DFT results

[r2SCAN+D3(BJ)] Bi₄Te₄SO (No. 10) (remark: doubtful: the cell and its end members may not have kept one structure): energy of mixing ΔE_mix (reference states: Bi₂Te₂S and Bi₂Te₂O, both in space group R-3m) = 23.30 meV per atom